Computed values

a single Mo adatom on Cu(100) with Zn in a quarter of its top layer; transition-state theory on r2SCAN+rVV10 (remark: not checked against measurements; the added element's arrangement is assumed); surface-diffusion hop rate per path, lowest-barrier direction, 25 °C 24000 s⁻¹; surface-diffusion hop rate per path, lowest-barrier direction, 100 °C 980000 s⁻¹; surface-diffusion hop rate per path, lowest-barrier direction, 250 °C 6.8e+07 s⁻¹; surface-diffusion hop rate per path, lowest-barrier direction, 400 °C 7.2e+08 s⁻¹
individual H atom on the (0001) surface of Ru; transition-state theory on PBEsol with r2SCAN+rVV10's prefactor (remark: the same calculation in r2SCAN+rVV10 missed its lab check on barriers); surface-diffusion hop rate per path, lowest-barrier direction, 25 °C 4.5e+10 s⁻¹; surface-diffusion hop rate per path, lowest-barrier direction, 100 °C 1.4e+11 s⁻¹; surface-diffusion hop rate per path, lowest-barrier direction, 250 °C 5.6e+11 s⁻¹